First-principles data

## O interstitial (O_i) near the interface, o-Hf₀.₅Zr₀.₅O₂(100) on a-Al₂O₃, 4.4 Å deep in the amorphous Al₂O₃ measured from interface #1, number of Al bonds 3 for charge 0 e and 3 for charge -2 e
TASK results
remark: one site in one model; shallow levels aren't counted; the defect moves or rebonds away from this site; its depth differs with its charge
stable charge with the Fermi level at the VBM of orthorhombic Hf0.5Zr0.5O2: 0.00 e
stable charge with the Fermi level at the CBM of orthorhombic Hf0.5Zr0.5O2: -2 e

## the reaction Mo(N(CH3)2)4* → Mo(N(CH3)2)3* + N(CH3)2* on Si-terminated tetragonal MoSi2(112) precovered with 1.2 N(CH3)2 per nm², 1.65 nm² cell
harmonic transition-state theory on r2SCAN+rVV10//rev-vdW-DF2 results
remark: the same calculation in rev-vdW-DF2 missed its lab check on clean surfaces' barriers; the saddle has no imaginary mode on a rigid slab; the barrier may be too low, as DFT didn't follow the whole path
log10 of the forward rate constant in s⁻¹ (200 °C): 13.0
log10 of the forward rate constant in s⁻¹ (300 °C): 13.1
log10 of the forward rate constant in s⁻¹ (400 °C): 13.1
log10 of the backward rate constant in s⁻¹ (300 °C, per site at unit coverages): -10.4
log10 of the reaction probability per collision from the gas (300 °C, if the layer doesn't block it): 0.0

## bare Ru(0001), C atom (in C8H24N4Ta; bonded to 3 H and N; one of 8 alike) of the adsorbed product of the step Ta(NMe2)5 → Ta(NMe2)4* + NMe2*, coverage 0.99 per nm²
r2SCAN ΔSCF on r2SCAN+rVV10 geometries results
remark: not checked against measurements; the product may have lower forms
core-level C 1s binding-energy shift (relative to C bonded to 3 H and N in gaseous Ta(NMe2)5, after adding the adsorbate-free surface's work function): 0.08 eV

## Bi3SbTe6 (R-3m), interstitial Si, an ordered alloy
r2SCAN+rVV10 with HSE06 band edges results
remark: a lower state may be missing; spin-orbit coupling matters here, and is left out; this method missed its lab check
transition level above valence band (+4/+2): 0.32 eV
transition level below conduction band (+4/+2): 0.37 eV

## H-covered Ge(001)-2×1, reaction Si2H6(g) + H* → Si2H5* + H2(g) (exchange with a surface group; the molecule's Si atom gives one of its own H atoms to the leaving group, and takes the surface's) at a surface Ge atom, 2.56 nm² cell
r2SCAN+rVV10 results
lower bound on the transition state's imaginary frequency: 892 cm-1

## amorphous InGaZnO4 (cooled at 3 K/ps), Ga atom (neighbours O at 1.79, 1.84 and 1.84 Å; nearest metal Ga at 3.01 Å; 2.02 Å from the defect) with the most spin in its sphere at an O vacancy holding one H (charge 0; as H on metal; the missing O was bonded to 1 In, 1 Ga and 2 Zn; nearest metals Ga at 2.0 Å, In at 2.1 Å, Zn at 2.1 Å, Ga at 2.9 Å and Zn at 3.3 Å)
r2SCAN meta-GGA results
remark: not checked against measurements; a learned potential made the glass; this method's Ga and In couplings were 30 to 70% too small in two measured radicals; the isotropic part lacks core polarization; this form is never the stable one in HSE06
isotropic ⁶⁹Ga hyperfine coupling: 1235 MHz
principal ⁶⁹Ga hyperfine value (smallest in size): 1175 MHz
principal ⁶⁹Ga hyperfine value (middle in size): 1176 MHz
principal ⁶⁹Ga hyperfine value (largest in size): 1354 MHz

## gaseous Al(OiPr), name: isopropoxoaluminium
binary-encounter-Bethe (BEB) theory on G0W0 levels//ωB97X-D3(BJ) results
remark: not checked against measurements
electron-impact ionization rate coefficient (Maxwellian electrons, kT = 2 eV): 5.8e-16 m³/s
electron-impact ionization rate coefficient (Maxwellian electrons, kT = 3 eV): 4e-15 m³/s
electron-impact ionization rate coefficient (Maxwellian electrons, kT = 5 eV): 2.3e-14 m³/s
electron-impact ionization rate coefficient (Maxwellian electrons, kT = 10 eV): 1.1e-13 m³/s

## tetragonal Pt₂Si (I4/mmm), self-supporting film (orientation (101), thickness 0.66 nm), 6 atomic layers thick, terminated on each side by Pt 0.82 Å above the next Si plane before relaxation, current in the [010] direction at 300 K
PBEsol + non-self-consistent spin-orbit coupling on rescaled r2SCAN geometries results
remark: not checked against measurements
ballistic conductance per width: 4.11 G₀/nm
ballistic conductance per cross-sectional area: 0.486 ×10¹⁵ S/m²
ratio to the bulk's ballistic conductance per area: 1.01
ratio to the bulk's conductivity (at the same constant relaxation time): 0.860

## the gas-phase reaction Ru(C2H5)Cp(CO) + Si(NH2)(OSiH3)3 → RuH(NHSi(OSiH3)3)(C2H5)Cp(CO), second reactant: a molecular model of an amino group on oxide; surface modeled: silicon oxynitride
ωB97M-V//ωB97X-D3(BJ) results
remark: not checked against measurements; a species has a lower, rearranged form
reaction enthalpy at 298 K: 41.7 kJ/mol
Gibbs energy of reaction at 100 °C and 1 bar: 121.2 kJ/mol
Gibbs energy of reaction at 200 °C and 1 bar: 143.0 kJ/mol
Gibbs energy of reaction at 300 °C and 1 bar: 164.7 kJ/mol
Gibbs energy of reaction at 400 °C and 1 bar: 186.3 kJ/mol

## gaseous Cr(C2H4)(CO)5, name: pentacarbonyl(ethylene)chromium
ωB97M-V//ωB97X-D3(BJ) results
remark: not checked against measurements; the double hybrid and the other functionals disagree
vertical ionization energy: 7.63 eV

## zinc and zirconium co-doped AlN, hexagonal BN-like polymorph with planarity enforced, 16.7% and 16.7% of cation sites respectively, Al₃₂Zn₈Zr₈N₄₈ SQS supercell, one configuration, coherent with wurtzite (0001) at 0% biaxial strain
HSE06 on r2SCAN+rVV10 geometries results
remark: not checked against measurements
highest filled level relative to the wurtzite film's (aligned at the anions): 0.56 eV
lowest empty level relative to the wurtzite film's (aligned at the anions): -0.51 eV

## monoclinic ZrO2 (P21/c), C on O's site next to Ga on Zr's site, charge 0, spin 1/2, on the O site with 3 Zr at a mean 2.09 Å, about C1 symmetry, nucleus: O with 1 C at 1.43 Å and 3 Zr at 2.17 to 2.30 Å, 1.43 Å from the atom with the most spin
HSE06 hybrid DFT results
remark: this charge is never the stable one
isotropic ¹⁷O hyperfine coupling a: -9.83 MHz
axial ¹⁷O hyperfine coupling b (A∥ = a + 2b): -15.0 MHz
quadrupole coupling eQVzz/h of ¹⁷O: -6.42 MHz
field-gradient asymmetry η: 0.50
net spin on the atom (in its Voronoi cell): 0.092 electrons
net s spin on the atom (in its PAW sphere): 0.001 electrons

## β-Si₃N₄(0001) (6.0 NH₂/nm², 6.0 NH/nm²), N atom (in a molecule with no bond to the surface; bonded to 2 C and Zr; accepting an H bond from N; one of 4 alike) of intact adsorbed Zr(NEtMe)4, at a coverage of 0.67/nm²
PBEsol ΔSCF on r2SCAN+rVV10 geometries results
remark: not checked against measurements
core-level N 1s binding-energy shift (relative to N bonded to 2 C and Zr in gaseous Zr(NEtMe)4): -0.67 eV

## amorphous In-Ga-Zn-O (In:Ga:Zn = 3:1:1), O atom (bonded to 2 In and 2 Zn; to 2 In and 3 Zn without the defect; 3.54 Å from the defect) at interstitial H (charge +1; as a hydroxyl; nearest metals In at 2.4 Å, Zn at 2.5 Å, Zn at 2.6 Å, In at 2.6 Å and In at 2.6 Å)
LAK on r2SCAN geometries results
remark: such values missed their lab check; a learned potential made the glass
quadrupole coupling C_Q of ¹⁷O: 1.48 MHz

## amorphous InZnO_x (In/Zn = 1/2), O atom (bonded to 4 Zn; 2.44 Å from the defect) at interstitial H (charge +1; as a hydroxyl; nearest metals Zn at 2.4 Å, Zn at 2.4 Å, Zn at 2.5 Å, Zn at 2.6 Å and In at 2.8 Å)
r2SCAN meta-GGA results
remark: not checked against measurements; a learned potential made the glass; without the cell's charged background, about 0.2 eV higher per unit of positive charge; with the core hole its sign may differ
initial-state O 1s binding-energy shift (relative to its element's mean in the defect-free film): 0.18 eV
initial-state O 1s binding-energy shift (relative to the same atom without the defect): 0.11 eV

## tetragonal O₃SrTi, ruthenium dopant on a titanium site, charge -1, spin 1/2, about C4h symmetry, nucleus: Ru with 6 O at 1.99 to 2.03 Å, part of the defect and with the most spin
r2SCAN on HSE06 geometries results
remark: some of the distortion may be the host's own
net spin on the atom (in its Voronoi cell): 0.776 electrons

## ZB AsGa, arsenic antisite on the gallium site paired with the gallium vacancy, charge -2, spin 1/2, about Cs symmetry, nucleus: As with 3 Ga at 2.46 Å and 1 As at 2.58 Å, with the most spin
r2SCAN on HSE06 geometries results
quadrupole coupling eQVzz/h of ⁷⁵As: 81.7 MHz
net spin on the atom (in its Voronoi cell): 0.182 electrons

## Ir(111) with adsorbed cyclo-C(CF₃)CHC(CF₃)OSiO
optB88-vdW//rev-vdW-DF2 results
remark: the same calculation in rev-vdW-DF2 missed its lab check
formation energy (against HF(g), CH4(g), H2O(g), SiH4(g) and H2(g)): 6.11 eV

## amorphous In-Ga-Zn-O (In:Ga:Zn = 1:4:1), metal with a share of the trapped electrons at interstitial H (charge -1; with two electrons trapped on metals)
r2SCAN ΔSCF results
remark: not checked against measurements; a learned potential made the glass; without the cell's charged background, about 0.2 eV higher per unit of positive charge; some sites may ionize in a larger cell; some sites aren't minima in HSE06; most sites include a lasting rearrangement of the glass; most sites are probably less stable than at charge +1
core-level In 3d binding-energy shift (relative to its element's mean in the defect-free film, mean over 33 sites where that is In): -0.51 eV
core-level In 3d binding-energy shift (relative to its element's mean in the defect-free film, lowest of 33 sites where that is In): -0.88 eV
core-level In 3d binding-energy shift (relative to its element's mean in the defect-free film, highest of 33 sites where that is In): -0.06 eV
core-level In 3d binding-energy shift (relative to its element's mean in the defect-free film, mean over the 9 sites where it's bonded to 3 O): -0.45 eV
core-level In 3d binding-energy shift (relative to its element's mean in the defect-free film, mean over the 16 sites where it's bonded to 4 O): -0.53 eV
core-level In 3d binding-energy shift (relative to its element's mean in the defect-free film, mean over the 8 sites where it's bonded to 5 O): -0.52 eV

## monoclinic Ga₂O₃, sulfur dopant on an oxygen site paired with the gallium vacancy, Ga site: 4-fold O coordination, mean distance 1.84 Å, O site: 3-fold Ga coordination, mean distance 1.87 Å, net moment 1 μB (q = +2) and 0 μB (q = +1), metastable geometry for q = +1
r2SCAN + one-dimensional multiphonon theory with HSE06 coupling results
remark: it has rearranged away from the named sites; one charge is never the lowest (negative U); the same atoms are lower as another defect; from an extrapolated curve; near or past the s-wave limit, so it only shows fast capture; such values missed their lab check badly, and real capture can be far faster
direct multiphonon capture cross-section at 300 K (electron capture at charge +2): 8e-13 cm²

## CoAl (Pm-3m), antisite disorder, long-range order parameter 0.75, where 1 is ordered and 0 random, begun with parallel moments, atoms at rest, averaged over directions
r2SCAN + Kubo-Greenwood on PBEsol geometries results
remark: not checked against measurements; functionals differ widely on it; from only two cells; this functional tends to overestimate metals' moments
residual resistivity of one spin channel alone (spin parallel to the starting moments): 110 μΩ cm
residual resistivity of one spin channel alone (spin antiparallel to the starting moments): 850 μΩ cm

## pristine GaN(101̄0), O atom (bonded to H and O, and to Ga of the surface) of intact adsorbed H2O2, at a coverage of 1.01/nm²
r2SCAN ΔSCF on r2SCAN+rVV10 geometries results
remark: its lab check passed, but had no case like this; at best metastable, as a reacted form is lower; less sure, as electrons probably drifted into a level that the hole pulls down
core-level O 1s binding energy (from the vacuum level of the adsorbate-free surface, calibrated to one measured line): 539.56 eV

## rhombohedral Bi₂Se₃, copper interstitial defect, under the most favourable growth conditions for the dopant, Δμ_Cu = 0 eV relative to the elemental phase
r2SCAN+rVV10 with HSE06 band edges results
remark: a lower state may be missing; not checked against measurements
formation energy with Fermi level at valence band top (charge +3): 0.42 eV
formation energy with Fermi level at valence band top (charge +1): -0.22 eV
formation energy with Fermi level in mid gap: 0.18 eV

## bare Mo(110) surface, band of the skeletal bend at N bonded to two C and two Mo (mixed with the rock of CH3 bonded to N; the higher in wavenumber of 2 such; one mode per cell) at the reacting site after the step SiMe3(NMe2) → SiMe3* + NMe2*, in-plane cell area of 1.1 nm²
r2SCAN+rVV10 results
remark: the product may have lower forms
share of the named motion in the band: 50 %

## triclinic ordered GeSe₀.₇₅S₀.₂₅ (P1̄), scandium dopant on a germanium site, ordered alloy, Wyckoff 2i, coordinated by 1 S and 2 Se at an average distance of 2.53 Å, most favourable growth limit, chemical potentials relative to the elemental phases of -4.65 eV (Sc) and 0 eV (Ge)
r2SCAN+rVV10 with HSE06 band edges + a hydrogenic model with r2SCAN's band mass results
remark: not checked against measurements
formation energy with Fermi level at valence band top (charge 0): 2.44 eV

## N interstitial near the SiO₂/Si₃N₄ interface, located 3.1 Å inside the amorphous Si₃N₄ layer from interface 1, coordinated by 1 N + 2 Si at charge +1 and by 3 Si at charge -3
TASK results
remark: one site in one model; the same calculation in HSE06 missed its lab check
effective correlation energy U (charge 0): 0.73 eV
effective correlation energy U (charge -1): 1.40 eV
effective correlation energy U (charge -2): 0.23 eV

## ordinary Al–O bond near the interface between the Al₂O₃ film and the As-terminated In₀.₅Ga₀.₅As(001) surface, 1.0 Å into the amorphous Al2O3 from interface 1, the upper As-terminated (001) face of In0.5Ga0.5As against Al2O3, total charge 0, reaction: Al-O + HCl → Al-Cl + H-O
r2SCAN meta-GGA results
remark: one path at one site in one model; the bonds that change differ from those named; an end point may not be fully relaxed; more than one step, with one saddle converged; not checked against measurements
reverse barrier: 1.93 eV

## monoclinic Al₇BN₈ (Cm), cobalt dopant on an aluminum site, ordered-alloy cell, site 4b, N coordination number 4, mean interatomic distance to these N atoms 1.90 Å
r2SCAN with HSE06 band edges results
remark: such peaks were too low in GaN; this method missed its lab check on levels
emission peak if radiative (electron capture at charge 0): 2.14 eV

## aqueous conversion of [Sc(C2H4NO2)2(H2O)3]⁺ (capped octahedral, singlet, ligand bound by 2 amine N and 2 carboxyl O) to [Sc(C2H4NO2)(C2H5NO2)(OH)(H2O)2]⁺ (pentagonal bipyramidal, singlet, ligand bound by 1 amine N and 3 carboxyl O, protonated at amine N), balanced by liquid water; ligand, in any protonation state: glycinate
LC-ωPBE-D3(BJ)/SMD//B3LYP-D4 with no outer waters results
remark: not checked against measurements
standard Gibbs energy change at 25 °C: 4.2 kJ/mol

## a shorted capacitor of tetragonal (P4mm) PbZr0.5Ti0.5O3 (001) between Ag(001) electrodes, 16 cation planes thick, ending in (Zr,Ti)O2 below and PbO above, ordered alloy, fcc Ag strained to fit the film, single domain, polarized toward the top interface
TASK on r2SCAN+rVV10 geometries results
remark: not checked against measurements; sensitive to the k-mesh
out-of-plane electric field in the film (negative if it opposes the polarization): -2.8 MV/cm

## CuAl₂ (θ phase) (211) twin boundary with Ni on Al sites, Al substitutional site, 1.5 Å off the boundary plane, 1 solute/0.74 nm²
r2SCAN meta-GGA results
remark: not checked against measurements
segregation energy from a substitutional site in bulk CuAl2 (negative if bound): -0.55 eV

## the reaction Al(CH2CHCH2)(CH3)2* → Al(CH2CHCH2)(CH3)* + CH3* on Al-terminated NiAl(100)
rev-vdW-DF2 results
remark: this method puts whole depositions too far uphill
reaction energy (each species adsorbed separately): -0.32 eV